Calculated properties

compound  space group  theory  states at the Fermi level per eV per atom of its element (Eu 5d)  states at the Fermi level per eV per atom of its element (Eu 4f)  states at the Fermi level per eV per atom of its element (Ga 4s)  states at the Fermi level per eV per atom of its element (Ga 4p)  states at the Fermi level per eV per atom of its element (Ge 4s)  states at the Fermi level per eV per atom of its element (Ge 4p)
Eu3Ga4Ge6  C2/m  r²SCAN  0.13  0.37  0.022  0.060  0.021  0.11